Simulation summary

monoclinic Lu3Bi2SbO6 (C2/m, No. 12) by optPBE-vdW → energy relative to the composition-weighted average of LuBiO2 and LuSbO2 in their R-3m forms 0.015 meV atom⁻¹